crystal	symmetry	theory	remark	result
CuFeCoSnGe	Pmma, #51	PBEsol	-	Poisson's ratio (Hill) 0.278; speed of sound (longitudinal, polycrystalline) 5.445 km s⁻¹; S-wave velocity of the polycrystalline material 3.018 km s⁻¹; Debye temperature derived from elastic moduli 417.6 K
Mg2GeSe4	Fd-3m, #227	PET-MAD-S 1.6 (machine-learned potential)	-	Poisson's ratio (Hill) 0.281; speed of sound (longitudinal, polycrystalline) 4.728 km s⁻¹; S-wave velocity of the polycrystalline material 2.610 km s⁻¹; Debye temperature derived from elastic moduli 304.4 K
RhPdCuIn	F-43m, #216	PBEsol	-	Poisson's ratio (Hill) 0.354
Cu3AsSe4	P-43m, #215	PBEsol	-	Poisson's ratio (Hill) 0.370
TiNbAu8	P4/m, #83	r2SCAN	-	Poisson's ratio (Hill) 0.384; speed of sound (longitudinal, polycrystalline) 3.624 km s⁻¹; S-wave velocity of the polycrystalline material 1.573 km s⁻¹; Debye temperature derived from elastic moduli 204.8 K
ZrAu4	I4/mmm, #139	PBEsol	-	Poisson's ratio (Hill) 0.422
gallium(III) fluoride	R-3m, #166	r2SCAN	doubtful: two programs disagree under PBEsol	Poisson's ratio (Hill) 0.292; speed of sound (longitudinal, polycrystalline) 7.360 km s⁻¹; S-wave velocity of the polycrystalline material 3.989 km s⁻¹
ordered Ba0.5Sr0.25Ca0.25	F-43m, #216	PBEsol	-	Poisson's ratio (Hill) 0.250
Ba2CrNbO6	Fm-3m	r2SCAN	not the ground state	Poisson's ratio (Hill) 0.239; speed of sound (longitudinal, polycrystalline) 6.985 km s⁻¹; S-wave velocity of the polycrystalline material 4.093 km s⁻¹; Debye temperature derived from elastic moduli 573.5 K
Ba3AlO	Pm-3m, #221	PBEsol	-	Poisson's ratio (Hill) 0.288; speed of sound (longitudinal, polycrystalline) 3.540 km s⁻¹; S-wave velocity of the polycrystalline material 1.930 km s⁻¹; Debye temperature derived from elastic moduli 203.6 K
FePtCu	Imm2	PBEsol	-	Poisson's ratio (Hill) 0.321; speed of sound (longitudinal, polycrystalline) 4.886 km s⁻¹; S-wave velocity of the polycrystalline material 2.509 km s⁻¹; Debye temperature derived from elastic moduli 357.9 K
MnRe5Cd2Ge4	Cmmm, #65	PBEsol	not the ground state	Poisson's ratio (Hill) 0.285; speed of sound (longitudinal, polycrystalline) 4.906 km s⁻¹; S-wave velocity of the polycrystalline material 2.691 km s⁻¹; Debye temperature derived from elastic moduli 344.5 K
HfTi3Mn3Ir	Pmmm, #47	r2SCAN	doubtful	Poisson's ratio (Hill) 0.286; speed of sound (longitudinal, polycrystalline) 5.118 km s⁻¹; S-wave velocity of the polycrystalline material 2.804 km s⁻¹; Debye temperature derived from elastic moduli 383.4 K
Ca4H3F5	P-43m, #215	PBEsol	-	Poisson's ratio (Hill) 0.266; speed of sound (longitudinal, polycrystalline) 6.699 km s⁻¹; S-wave velocity of the polycrystalline material 3.781 km s⁻¹; Debye temperature derived from elastic moduli 530.3 K
K2LiRhH6	Fm-3m, #225	PET-OMAD-S (machine-learned potential)	-	Poisson's ratio (Hill) 0.172; speed of sound (longitudinal, polycrystalline) 4.601 km s⁻¹; S-wave velocity of the polycrystalline material 2.897 km s⁻¹; Debye temperature derived from elastic moduli 416.5 K
CoIrAl2O8	Immm, #71	r2SCAN	-	Poisson's ratio (Hill) 0.275; speed of sound (longitudinal, polycrystalline) 8.027 km s⁻¹; S-wave velocity of the polycrystalline material 4.474 km s⁻¹; Debye temperature derived from elastic moduli 705.5 K
Fe2Co7Al3	Immm, #71	PBEsol	-	Poisson's ratio (Hill) 0.287; speed of sound (longitudinal, polycrystalline) 6.728 km s⁻¹; S-wave velocity of the polycrystalline material 3.678 km s⁻¹; Debye temperature derived from elastic moduli 548.0 K
Ca2MgMoO6	Fm-3m	PET-MAD-S 1.6 (machine-learned potential)	-	Poisson's ratio (Hill) 0.257; speed of sound (longitudinal, polycrystalline) 7.809 km s⁻¹; S-wave velocity of the polycrystalline material 4.464 km s⁻¹; Debye temperature derived from elastic moduli 650.0 K
W3Pd	Pm-3n, #223	PET-OMat-S (machine-learned potential)	-	Poisson's ratio (Hill) 0.409; speed of sound (longitudinal, polycrystalline) 4.362 km s⁻¹; S-wave velocity of the polycrystalline material 1.708 km s⁻¹; Debye temperature derived from elastic moduli 229.1 K
Hf4AuS8	F-43m	PBEsol	-	Poisson's ratio (Hill) 0.344; speed of sound (longitudinal, polycrystalline) 3.868 km s⁻¹; S-wave velocity of the polycrystalline material 1.888 km s⁻¹; Debye temperature derived from elastic moduli 226.8 K
antiperovskite Ti3TlC	-	HSEsol	-	Poisson's ratio (Hill) 0.263; speed of sound (longitudinal, polycrystalline) 6.148 km s⁻¹; S-wave velocity of the polycrystalline material 3.484 km s⁻¹; Debye temperature derived from elastic moduli 471.0 K
Sc6Ga2O	Fm-3m, #225	PBEsol	-	Poisson's ratio (Hill) 0.264; speed of sound (longitudinal, polycrystalline) 5.904 km s⁻¹; S-wave velocity of the polycrystalline material 3.341 km s⁻¹; Debye temperature derived from elastic moduli 422.0 K
Ni2SnS4	Fd-3m, #227	PET-OMat-S (machine-learned potential)	-	Poisson's ratio (Hill) 0.428
manganese gallium oxide	Fd-3m, #227	MACE-MPA-0 (machine-learned potential)	not the ground state	Poisson's ratio (Hill) 0.343; speed of sound (longitudinal, polycrystalline) 6.604 km s⁻¹; S-wave velocity of the polycrystalline material 3.232 km s⁻¹; Debye temperature derived from elastic moduli 481.2 K